DFT results

* Pt₄Ta₃ (I4/mmm): r2SCAN heat of formation -0.74 eV atom⁻¹
* ScTe₅ (P-1): HSE06 heat of formation -0.43 eV atom⁻¹
* δ-V₂LiO₅: HSE06+D3 heat of formation -2.40 eV atom⁻¹
* W₃Hg₂O₈ (P6₃mc): r2SCAN+U heat of formation -1.45 eV atom⁻¹
* Hg₂Mg₅Pr (Immm): r2SCAN heat of formation -0.28 eV atom⁻¹
* K₂SiAs₂ (Ibam): r2SCAN+rVV10 heat of formation -0.58 eV atom⁻¹
* Pd₄Fe₃ (C2/m): r2SCAN heat of formation -0.11 eV atom⁻¹
* Sn₃Bi₂Te₆ (R-3m): r2SCAN+rVV10 heat of formation -0.28 eV atom⁻¹
* Mo₅Ta₆Ti (P4/mmm): r2SCAN+rVV10 heat of formation -0.14 eV atom⁻¹
* HgZr (P4/mmm): r2SCAN heat of formation -0.25 eV atom⁻¹
* Ti₃ZrPb₄O₁₂ (I4mm): r2SCANh heat of formation -2.59 eV atom⁻¹
* BiCa₂F (Cmcm): r2SCAN heat of formation -2.26 eV atom⁻¹